formula  space group  functional  computed Eg^dir [eV]
Sc2InGaO6  P-6m2  HSE06  4.208